Compound, Space group, Case, Functional, Remark, Result
m-HfO₂, -, "tellurium dopant on an oxygen site (Te_O), at the O site with 4 Hf neighbors (average distance 2.20 Å), spin moment 0 μB in the +6 charge state and 1 μB in the +5 charge state", DD-r²SCAN, it has rearranged away from the named sites; one charge is never the lowest (negative U); an unsure charge correction; such values missed their lab check, "relaxation energy (charge +6, from the geometry of charge +5) 1.77 eV; relaxation energy (charge +5, from the geometry of charge +6) 2.42 eV"
beta-Si₃N₄, P6₃/m, "lead dopant on a silicon site (Pb_Si), total magnetic moment 0 μB for q = 0 and 1 μB for q = -1", DD-r²SCAN, one charge is never the lowest (negative U); such values missed their lab check, "relaxation energy (charge 0, from the geometry of charge -1) 1.04 eV; Huang Rhys factor (charge 0, from the geometry of charge -1) 18; effective phonon energy (charge 0, along the 0/-1 configuration coordinate) 52 meV; relaxation energy (charge -1, from the geometry of charge 0) 1.00 eV; Huang Rhys factor (charge -1, from the geometry of charge 0) 18; effective phonon energy (charge -1, along the 0/-1 configuration coordinate) 47 meV"